Simulation summary

| formula | space group | system | theory | maximum eigenvalue of the atom's 3×3 on-site Hessian block (all other atoms frozen) [eV/Å²] | on-site force constant along the intermediate principal axis (all other atoms fixed) [eV/Å²] | minimum principal value of the onsite force-constant tensor Φ_ii (all other atoms clamped) [eV/Å²] |
|---|---|---|---|---|---|---|
| m-HfO₂ | - | Sc_{Hf}–N_{O} pair, charge +1, at a 3-fold site of O, C1 symmetry, atom: the defect's N, with 1 O, 1 Sc and 1 Hf as neighbours | r²SCAN | 29.2 | 15.5 | 5.55 |
| β-Si₃N₄ | P6₃/m, No. 176 | C_{Si}–C_{Si} pair, charge +1, Cs symmetry, atom: the defect's C with the longer distance to its nearest N, with 4 N as neighbours | r²SCAN | 29.5 | 25.2 | 24.6 |
| 4H-SiC | - | Cᵢ–Al_{Si} pair, 4H polytype, charge -1, Cs symmetry, atom: the defect's C, with 1 C, 2 Si and 1 Al as neighbours | r²SCAN | 64.1 | 21.3 | 12.7 |
| tetragonal HfSiO₄ | I4₁/amd, No. 141 | V_{O}–Si_{Hf} pair, charge +2, Cs symmetry, atom: the defect's Si, with 6 O and 1 Si as neighbours | r²SCAN | 21.3 | 17.6 | 17.1 |